{"formula": "scandium rhodium tin germanide Sc2Rh4SnGe", "sg": "P4/nmm, No. 129", "xc": "r²SCAN", "polycrystalline shear modulus in the Voigt-Reuss-Hill approximation [GPa]": 76.06, "aggregate Young's modulus Y (VRH) [GPa]": 199.7, "elastic stiffness constant C11 [GPa]": 257.1, "elastic stiffness constant C12 [GPa]": 133.1, "elastic stiffness constant C13 [GPa]": 145.6, "elastic stiffness constant C33 [GPa]": 236.9}